Simulation summary

| Formula | Space group | Functional | Magnetization M [Bohr magnetons per atom] |
|---|---|---|---|
| tetragonal MgGa2Br8 | #119 | r²SCAN+rVV10 | 0.00 |
| rhombohedral NiSi4 | #166 | r²SCAN | 0.00 |
| Ti2Be3Zn | R-3m | PBEsol | 0.36 |
| cubic perovskite CsCdF3 | - | r²SCAN | 0.00 |